Calculated properties

crystal, symmetry, method, bulk modulus [GPa]
GaTlCdSe2Te2, C2, DFT-PBEsol, 28
ordered Ga0.75Al0.25P0.75Sb0.25, R3m, PET-OMat-S (machine-learned potential), 63